Crystal, Case, Method, Remark, Result
c-boron monoarsenide, "substitutional O on the As site (OAs), charge state +1, off-center O, free-carrier scattering neglected, defect concentration 1×10²⁰ cm⁻³", PBEsol (partly with r²SCAN force constants) + T-matrix and Boltzmann transport, "the same calculation in r2SCAN missed its lab check on dopants that give free carriers; from a small supercell, whose images affect the defect strongly", κph at T = 200 K 128 W/(m K); κph at T = 400 K 78.9 W/(m K); κph at T = 600 K 62.7 W/(m K)
low-density amorphous structure of InGaZnO4 at 4.75 grams per cubic centimetre, "O atom (bonded to 1 Ga and 2 Zn; 2.43 Å from the defect) at interstitial H (charge +1; as a hydroxyl; nearest metals Ga at 2.6 Å, In at 2.8 Å, Ga at 2.9 Å, Zn at 3.0 Å and Zn at 3.4 Å)", LAK on r²SCAN geometries, such values missed their lab check; a learned potential made the glass, electric quadrupole coupling constant C_Q of the O-17 nucleus 3.39 MHz
amorphous SiO2 with 4.1 OH per nm², "etch step (*O)Si(OH)3 + H2O(g) → *OH + Si(OH)4(g) (H2O breaking the last Si-O back bond; once the site has reacted with 2 H2O), at the Si that starts bonded to O at 1.61, O at 1.61, O at 1.63 and O at 1.65 Å, whose 1.63 Å bond breaks, 1.45 nm² cell", HSE06-D3(BJ)//r²SCAN+rVV10, "r2SCAN+rVV10 missed its lab check on barriers; one patch of a glass that a learned potential made; one site of one small amorphous model; the surface is metastable, as it has a lower form", "ΔE‡ relative to the adsorbed reactants 1.65 eV; transition-state energy relative to the separated reactants 0.98 eV; backward activation energy Ea,b (adsorbed products as reference) 1.42 eV"
"a-Al2O3 surface, no adsorbates", "reaction Al* + TiCl4(g) → [1 Ti in Al's place, with 1 Cl adsorbed]* + AlCl3(g) at a top Al atom (originally bonded to 3 O), 1.11 nm^2 surface supercell", r²SCAN+rVV10, not checked against measurements; one patch of a glass that a learned potential made, energy change of the conversion reaction -0.56 eV
a free-standing (110) film of 8 cation layers cut from polar orthorhombic (Pca21) Hf0.5Zr0.5O2, "polar axis c, Hf and Zr in alternate planes, with 3 × (O replaced by 2 F) on each face per 37 Å² cell", r²SCAN+rVV10, not checked against measurements; it may have no barrier to the lower form; only metastable, "separation of cation layers 1 and 2 (layer 1 outermost, mean of the two faces) 1.680 Å; separation of cation layers 2 and 3 (layer 1 outermost, mean of the two faces) 2.116 Å; separation of cation layers 3 and 4 (layer 1 outermost, mean of the two faces) 1.578 Å; separation of cation layers 4 and 5 (layer 1 outermost, mean of the two faces) 2.052 Å"
gaseous ZrHCl2, name: dichlorohydridozirconium, r²SCAN-D4//ωB97X-D3(BJ), not checked against measurements, vertical IP 7.97 eV; first adiabatic ionization energy 7.58 eV; vertical electron affinity 1.13 eV
gas-phase oxidative addition Rh(MeCp) + HCl → RhH(MeCp)Cl, -, ωB97M-V//ωB97X-D3(BJ), this method missed its lab check on transition metals' reaction enthalpies, heat of reaction ΔH at 298 K -184.7 kJ mol⁻¹; free enthalpy of reaction ΔrG at 100 °C and 1 bar -127.5 kJ mol⁻¹; free enthalpy of reaction ΔrG at 200 °C and 1 bar -111.7 kJ mol⁻¹; free enthalpy of reaction ΔrG at 300 °C and 1 bar -95.8 kJ mol⁻¹; free enthalpy of reaction ΔrG at 400 °C and 1 bar -80.0 kJ mol⁻¹
amorphous In-Ga-Zn oxide (In:Ga:Zn = 5:1:3), "In atom (bonded to 5 O; 3.68 Å from the defect) at an O vacancy (charge 0; the missing O was bonded to 3 In and 1 Zn; nearest metals In at 1.7 Å, In at 1.9 Å, Zn at 2.2 Å, In at 2.7 Å and In at 3.5 Å)", r2SCAN, not checked against measurements; a learned potential made the glass; with the core hole its sign may differ, "ΔEB(In 1s, initial state) with respect to the pristine-film In average -0.23 eV; In 1s binding energy shift in the initial-state approximation, relative to the same atom without the defect -0.04 eV"